Computed values

| formula | system | theory | remark | emission width at 300 K (electron capture at charge 0) [eV] |
|---|---|---|---|---|
| beta-BeO | lithium substituting for beryllium (Li_Be) | r2SCAN with HSE06 band edges | further charges may be stable | 0.95 |